compound	symmetry	system	measured	theory	remark	result
orthorhombic ZrVNiSi₃	Amm2	-	-	HSEsol	-	density of states within about 0.2 eV of the Fermi level 0.332 states/eV per atom
tetragonal Sc₂RuNi	P4/mmm	at a pressure of 10 GPa	-	DFT (PBEsol)	-	volume 14.6 Å³ per atom
Cd5PbSSe5	R3	-	-	PET-MAD-S 1.6 (machine-learned potential)	without LO-TO splitting	top optical phonon 236 cm⁻¹
tetragonal V₅RuGa₂	P4̄m2	-	-	r2SCAN meta-GGA	-	energy of formation -0.37 eV per atom
orthorhombic IrSi	Pnma	using the NiSi cell parameters	-	HSEsol	-	density of states within about 0.4 eV of the Fermi level 0.393 states/eV per atom
ZnO	F-43m	+4.5% uniaxial strain along [001]	unstrained ZnO (zinc blende, F-43m): band gap = 3.27 eV	HSE06 hybrid DFT	-	theoretical band gap 2.15 eV
monoclinic Cu₂CoSiS₄	Pc	-	-	HSE12s	not the ground state	largest spin moment on one atom 2.686 μB
rhombohedral Ca₂Pt₃Si	R3̄m	-	-	r2SCAN meta-GGA	-	volume 17.9 Å³ per atom